r2SCAN+rVV10 predicts that Y8As3Te4Se (space group R-3m, rhombohedral) has a nearest-neighbour bond length d(Y–As) of 2.84 Å, a nearest-neighbour bond length d(Y–Se) of 2.89 Å and a nearest-neighbour bond length d(Y–Te) of 3.10 Å.
r2SCAN+U gives LiVO(PO4) (space group P-1) a nearest-neighbour bond length d(P–O) of 1.52 Å, a nearest-neighbour bond length d(V–O) of 1.65 Å and a nearest-neighbour bond length d(Li–O) of 1.98 Å.
r²SCAN gives Hf2Ni2Ga (space group Cmmm, orthorhombic) a nearest-neighbour bond length d(Ni–Ga) of 2.43 Å and a nearest-neighbour bond length d(Hf–Ni) of 2.62 Å.
r2SCAN+U gives Cu2InRuO6 (space group C2/c, monoclinic) a nearest-neighbour bond length d(Ru–O) of 1.85 Å, a nearest-neighbour bond length d(Cu–O) of 1.87 Å and a nearest-neighbour bond length d(In–O) of 2.13 Å.
r2SCAN+rVV10 gives HgGa2Br6 (space group C2/c, monoclinic) a nearest-neighbour bond length d(Ga–Br) of 2.26 Å and a Hg–Hg nearest-neighbor distance of 3.20 Å.
r2SCAN+rVV10 gives C22H25NO5S (space group P1, triclinic) a nearest-neighbour bond length d(H–N) of 1.02 Å, a nearest-neighbour bond length d(C–H) of 1.08 Å, a nearest-neighbour bond length d(C–O) of 1.21 Å, a C–C nearest-neighbor distance of 1.39 Å and a nearest-neighbour bond length d(C–S) of 1.77 Å.
r²SCAN gives Ba3PdIn3Sn2 (space group P-62m, hexagonal) a nearest-neighbour bond length d(Pd–In) of 3.11 Å, a nearest-neighbour bond length d(In–Sn) of 3.19 Å and a nearest-neighbour bond length d(Ba–Pd) of 3.22 Å.
r2SCAN+rVV10 predicts that Sr3La2PuTe6 (space group C2/m, monoclinic) has a nearest-neighbour bond length d(Pu–Te) of 3.22 Å, a nearest-neighbour bond length d(La–Te) of 3.25 Å and a nearest-neighbour bond length d(Sr–Te) of 3.28 Å.